Formula	Space group	System	Functional	Local p-channel spin population (PAW-sphere projection) [electrons]
β-Ga2O3	C2/m	Be on Ga's site next to In on Ga's site, charge 0, spin 1/2, on the Ga site with 4 O at a mean 1.84 Å and the Ga site with 6 O at a mean 2.00 Å, about C1 symmetry, nucleus: O with 3 Ga at 1.83 to 1.95 Å, 2.96 Å from the atom with the most spin	DFT-HSE06	0.015